DFT results

## intermetallic Rh7In3 [C2/m]
DFT (r2SCAN) results
Rh 4d orbital occupancy per atom: 8.3
occupied Rh 4d band center relative to the Fermi level: -2.27 eV
In 5s orbital occupancy per atom: 1.0
occupied In 5s band center relative to the Fermi level: -6.57 eV
In 5p orbital occupancy per atom: 2.0
occupied In 5p band center relative to the Fermi level: -3.68 eV